Formula	Symmetry	Case	Functional	Density of states within about 0.2 eV of the Fermi energy [states/eV per atom]
Pt₂Pd₃Zn₂(100) slab	C2/m	13.1 Å slab	GGA-PBEsol	0.806